a dielectric-dependent hybrid+SOC run on junction between SrSnO3 and Ba0.5Pb0.5Hf0.75Ti0.25O3, strained to Ba0.5Pb0.5Hf0.75Ti0.25O3 (001) finished: VBO (first layer relative to the second layer) = -0.998 eV, computed energy gap of the first layer = 4.061 eV, computed energy gap of the second layer = 3.719 eV
r²SCAN+rVV10 with HSE06 band edges run on HfO2(010) [Pbca]/BaSb2O6(10-11) [P-31m] interface finished: VBO (film relative to the substrate) = 0.55 eV, CBO (film relative to the substrate) = 1.70 eV
HSE06 hybrid DFT run on Bi substituting for Si at the C54-TiSi2(010)/Si(001) interface, sheet concentration of 1.35×10¹⁴ atoms/cm² (remark: the contact is strongly strained; an idealized interface; the same calculation in r2SCAN failed its lab check) finished: E(Si site, interior of Si) − E(main interface site) = 1.29 eV, ΔE (substituting for Si in Si atomic layer 3, relative to the main interface site) = 0.21 eV, relative energy (Si site in the 2nd Si atomic layer vs. main interface site) = 0.00 eV, ΔE(X_Si, bulk C54-TiSi2), referenced to the main interface site = 1.22 eV
r2SCAN meta-GGA run on MoSi2/AlGaAs2(001) finished: specific interfacial energy = 2.15 J/m2